With r2SCAN+rVV10//rev-vdW-DF2, we obtain for the Langmuir–Hinshelwood step cyclo[CCCHCHCHCH](a) + O(a) → cyclo[CCCCHCHCH](a) + OH(a) over Rh(100) (remark: the same calculation in rev-vdW-DF2 missed its lab check) an activation energy relative to the separately adsorbed reactants of 1.30 eV.